First-principles data

- TcSi23O48 in P1: r2SCAN (remark: the magnetic order is undecided) largest atomic moment 1.45 μB, magnetisation 0.02 T, lead of parallel spins over the best other order 0.0 meV per magnetic atom